First-principles data

Compound; Case; Method; Remark; ΔG of reaction (25 °C) [kJ mol⁻¹]
formation of GeF(OH)2(OOH) and SiH3(OH) from H2O2 and GeF(OH)2(OSiH3) in aqueous solution; 1 M in pure H2O, no dissociation, no explicit solvent waters; r²SCAN-D4/SMD//B3LYP-D4; checked against only a few measurements; 18.2